- gas-phase reaction Ru(vtms)(CO)4 → Ru(CO)4 + SiMe3(vinyl), vtms: vinyltrimethylsilane: ωB97M-V//PBE0-D3(BJ) (remark: this method missed its lab check) free energy change ΔG for the reaction at 700 K, 1 bar -14 kJ/mol